| Compound | Symmetry | Case | Method | Remark | Result |
|---|---|---|---|---|---|
| As-doped 2H-MoS2 (P63/mmc) with 1.56% of S sites substituted (5.8×10²⁰ cm⁻³) | - | bulk layered crystal, periodic array of neutral dopants, at the undoped r2SCAN+rVV10 lattice, no spin-orbit coupling | TASK on r2SCAN+rVV10 geometries | the same calculation in HSE06 missed its lab check | m*_opt (holes) 0.846 m_0; ħω_p 0.969 eV |
| 4H-carborundum | - | niobium on the silicon site, 4H polytype, charge 0, spin 1/2, on the quasi-cubic site of Si, about C1 symmetry, nucleus: Si with 4 C at 1.86 to 1.91 Å, 3.02 Å from the atom with the most spin | r2SCAN on HSE06 geometries | not fully relaxed; the isotropic part lacks core polarization | isotropic HFCC of ²⁹Si -44.2 MHz; axial component b of the ²⁹Si hyperfine tensor (A∥ = a + 2b) -1.29 MHz |
| amorphous indium gallium oxide with an atomic In:Ga ratio of 1:2 | - | O atom (of a hydroxyl; neighbours Ga at 1.92 Å (which has 5 O), Ga at 2.04 Å (5 O); H at 0.973 Å; 0.97 Å from the defect) at interstitial H (charge +1; as a hydroxyl; nearest metals Ga at 2.4 Å, Ga at 2.4 Å, Ga at 2.7 Å, Ga at 2.8 Å and Ga at 3.0 Å), 1 eV broadening, energy scale calibrated to ZnO's measured peak | r2SCAN with a full core hole | such values missed their lab check; a learned potential made the glass; includes a lasting rearrangement of the glass | oxygen K-edge photoabsorption onset (defined by σ reaching 0.25 Mb) 534.00 eV; center of mass of the O K-edge XAS spectrum between 528 and 548 eV 539.61 eV; oxygen K-edge absorption peak energy (1st of 2 peaks) 536.7 eV; O K-edge XAS peak position (peak 2 of 2) 540.5 eV |
| 2H polytype of WSe2 (P63/mmc) with bromine replacing 6.25% of the selenium (2.0×10²¹ dopant atoms per cm³) | - | bulk layered crystal, periodic array of neutral dopants, at the undoped r2SCAN+rVV10 lattice, no spin-orbit coupling | LAK on r2SCAN+rVV10 geometries | the same calculation in HSE06 missed its lab check; the sampled k-points may miss some valleys | electron optical effective mass (undoped host, same electron concentration, jellium background) 0.628 m_0; bare plasma energy of the jellium-doped host at the same electron density 2.10 eV |
| monoclinic hafnium dioxide | - | hydrogen interstitial complexed with indium on the hafnium site, charge -1, spin 1/2, about C1 symmetry, nucleus: O with 4 Hf at 2.12 to 2.28 Å, 2.14 Å from the atom with the most spin | r2SCAN on HSE06 geometries | this charge is never the stable one | Voronoi atomic spin population ρ 0.083 electrons |
| bare Al(111) | - | ordered monolayer of C6H6O (R-OH → RO* + ½ H2, R = phenyl), 4.15 molecules per nm², 2 per cell | r2SCAN+rVV10 on rev-vdW-DF2 geometries | not checked against measurements | work function Φ of the uncoated substrate 4.15 eV |
| the reaction SiH3OC(CH3)(CHC(CH3)(O))* → SiH2OC(CH3)(CHC(CH3)(O))* + H* on Ni/Si-terminated NiSi(010) (axes b < a < c) | - | - | harmonic transition-state theory on optB88-vdW//rev-vdW-DF2 | the same calculation in rev-vdW-DF2 missed its lab check on barriers; the barrier may be too low, as DFT didn't follow the whole path | log10 kb (s⁻¹ per site, unit coverages) at 300 °C 6.3; reactive sticking coefficient at 300 °C (log10) 0.0 |
| Al7BN8 | Cm | Ce on Al's site, an ordered alloy, on the 4b site with 4 N neighbours at a mean 1.90 Å | DFT (r2SCAN) | - | net atomic charge of Ce from Bader analysis, defect charge state +2 2.03 e; net atomic charge of Ce from Bader analysis, defect charge state +1 2.03 e; net atomic charge of Ce from Bader analysis, defect charge state 0 1.80 e; net atomic charge of Ce from Bader analysis, defect charge state -1 1.53 e; net atomic charge of Ce from Bader analysis, defect charge state -2 1.49 e |
| reaction Co(tmeda)Cl2(g) + CH3CH(CH3)OH(g) → Co(s) + tmeda(g) + CH3C(CH3)O(g) + 2 HCl(g) | - | tmeda: tetramethylethylenediamine | rev-vdW-DF2 | this method missed its lab check, putting depositions too far uphill | electronic contribution to the reaction energy 1.33 eV; reaction free energy at 200 °C with each gas at 1 bar -0.39 eV; reaction free energy at 300 °C with each gas at 1 bar -0.68 eV; reaction free energy at 400 °C with each gas at 1 bar -0.97 eV |
| amorphous SiO2 surface carrying 4.1 × 10¹⁴ OH/cm² | - | band of the C-C stretch of CH3 bonded to C (mixed with the N-C stretch of CH3 bonded to N; the higher in wavenumber of 2 such; one mode per cell) at the reacting site before the step (O)2Hf(NEtMe)2* + H2O → (O)2Hf(NEtMe)(OH)* + HNEtMe (earlier: Hf(NEtMe)4 binds at O-H and loses NEtMe as HNEtMe, then the grafted group loses NEtMe as HNEtMe to another O-H), 1.5 nm² cell | r2SCAN+rVV10 | not checked against measurements; one small patch, and a learned potential made the glass | surface-normal component of the infrared intensity per cell 180 km/mol |
| bare Ir(111) surface | - | C atom (in C7H9; bonded to H and 2 C, and to Ir of the surface; C-C 1.44 to 1.48 Å, C-surface Ir 2.19 Å; one of 3 alike) of the adsorbed product of the step Ru(EtCp)2 → Ru(EtCp)* + EtCp*, coverage 0.98 per nm² | RPBE ΔSCF on r2SCAN+rVV10 geometries | its lab check passed, but had no case like this; the product may have lower forms | binding energy of the C 1s photoemission line (zero at the Fermi level, calibrated using one measured line) 284.24 eV |
| (111)-oriented Cu2O with a clean surface | - | reaction Cu* + NbCl5(g) → [1 Nb in Cu's place, with 4 Cl adsorbed]* + CuCl(g) at a top Cu atom (originally bonded to 1 O), 1.24 nm² cell | HSE06-D3(BJ)//r2SCAN+rVV10 | not checked against measurements; a state may be metastable; another spin state is close in energy; its electronic state is in doubt | conversion reaction energy -2.66 eV |